GeTiO3, Sb substituting for Ge in a sheet, 1 in 6 / MACE-MPA-0 (machine-learned potential) / substitutional energy 0.3 eV
rhombohedral magnesium zinc sulfide (MgZn2S3) [R3m], In replacing Zn (site 3 of 4), on 1 of 16 sublattice sites / MACE-MPA-0 (machine-learned potential) / substitutional energy 0.6 eV
monoclinic hafnium zirconium titanium oxide (HfZr2TiO8) [Pm], Si replacing Ti, on 1 of 4 sublattice sites / PET-OMat-S (machine-learned potential) / substitutional energy 1.5 eV
Zr2CS MAX phase [P63/mmc], Si replacing C, on 1 of 8 sublattice sites / PET-OMat-S (machine-learned potential) / substitutional energy 2.2 eV
cotunnite-type CaH2, Bi replacing Ca, on 1 of 8 sublattice sites / PET-OMat-S (machine-learned potential) / substitutional energy 4.4 eV
cubic NiRu3Al4 intermetallic [Im-3m], Co replacing Ni, on 1 of 4 sublattice sites / DFT (PBEsol) / substitutional energy 0.4 eV
orthorhombic tantalum silicide (Ta2Si) [Ibam], Ge replacing Si, -1% biaxial strain in the (100) plane, 1/8 doping / r2SCAN meta-GGA / substitutional energy 0.9 eV
fcc Pd, Ru at a substitutional site, on 1 of 27 sublattice sites / SevenNet-0 (machine-learned potential) / substitutional energy 0.7 eV